Calculated properties

[PBEsol+DMFT] rock-salt SnTe [Fm-3m, #225], Mn on the Sn site, 1-in-16 replacement: maximum long-time d-shell magnetic moment in the paramagnetic phase = 4.831 Bohr magnetons, maximum instantaneous local moment of a d shell = 4.849 Bohr magnetons
[r²SCAN] Co2PdNi2, (10-11) film, around 9 Å in thickness, indices relative to the ordered structure's axes, outermost Pd exchanged for Ru: net spin moment = 1.22 μB per atom
[TM] RuAl5 [I4/mcm, #140], Si on the Al site (2-fold site), with 10% silicon: average DOS within approximately ±0.4 eV of the Fermi level = 0.389 states/eV per atom
[LDA] RbNaCdO2, (001) film, around 7 Å in thickness, indices relative to the ordered structure's axes, outermost Rb exchanged for K: calculated E_g (direct) = 1.247 eV
[SCAN+rVV10] TaW3, (010) film, approx. thickness: 9 Å, orientation: {110} (parent cubic basis), substitution: Mo for outermost Ta: E_vac − E_F = 4.88 eV
[PET-OMat-S (machine-learned potential)] NbVRu2 [P4/mmm, #123], neutral Ru antisite on the vanadium site, 32-atom supercell, referenced to the pure elements: E_f = 1.78 eV
[AM05] BaRu2Ge2 (100) surface [Fddd, #70], 6.3 Å thick film: E_vac − E_F = 3.21 eV
[r2SCAN+D3(BJ)] Sb6S2Se2Te5 [C2/m, #12], sheet, 1-layer slab: cleaving energy = 0.30 J m-2
[GGA-PBEsol] Sr2Pt2Pd2P3 [I-4m2], (100) surface, 6.3 Å film: E_vac − E_F = 3.98 eV
[LDA] PdAl3 (100) surface [Pnma, #62], 16.8 Å thick film: E_vac − E_F = 4.12 eV
[PET-MAD-S 1.6 (machine-learned potential)] Zr6N5 [C2/m, #12]: incompressibility = 205 GPa
[rMS-RPBEl] Ta6W5Al [C2/m], neutral Ta vacancy (next to 1 Al, 6 Ta and 7 W), 24-atom cell: average DOS within approximately ±0.4 eV of the Fermi level = 0.774 states/eV per atom
[r²SCAN] ordered AlAs0.5Sb0.5 [Pm, #6]: calculated largest eigenvalue gap in the neighborhood of the Fermi level = 1.042 eV, calculated electronic gap between occupied and empty levels = 1.042 eV
[r²SCAN] Mg3RuRh2Sn3 (10-10) surface [P-62m, #189], 6.5 Å thick film: E_surf = 1.29 J m-2
[LMBJ] Pb3SnS4 [Pmn2_1, #31], Se on the S site (site 2 of 3), 1-in-16 replacement: calculated largest eigenvalue gap in the neighborhood of the Fermi level = 0.883 eV, calculated electronic gap between occupied and empty levels = 0.883 eV
[HSE] V2CoPd [P4/mmm, #123], Ag on the Pd site, 1-in-8 replacement: substitutional energy = 1.47 eV
[HSE12] CrCoP [Pnma]: calculated band gap = 0.00 eV
[MACE-MPA-0 (machine-learned potential)] Ni2AgAl3 (110) surface [P4/mmm, #123], 6.1 Å thick film: E_surf = 1.26 J m-2
[HSE] Pd3PtSi8 [C2/m, #12] (remark: doubtful: the k-mesh, or the interpolation on it, may be too coarse): average DOS within approximately ±0.4 eV of the Fermi level = 0.263 states/eV per atom
[r²SCAN] RbAgF2 [R-3m], (10-10) surface, 4.7 Å film: conduction band minimum below the vacuum level = 2.25 eV
[GGA-PBEsol] Ga5N2PAs2 (11-20) surface [R3m, #160], 5.5 Å thick film (remark: doubtful: the cell's symmetry or starting geometry may have kept it from a lower structure): E_surf = 0.59 J m-2
[LDA] BaZn3Ga [I4mm, #107], neutral Ba monovacancy, simulation box of 25 atoms: average DOS within approximately ±0.4 eV of the Fermi level = 0.513 states/eV per atom
[GGA-PBEsol] FeIr4Al3 [P4/mmm, #123], neutral Fe monovacancy, 32-atom supercell, referenced to the pure elements: E_f = 0.48 eV
[r²SCAN] Au3Ag7 (100) surface [C2/m, #12], 14.4 Å thick film: E_vac − E_F = 4.41 eV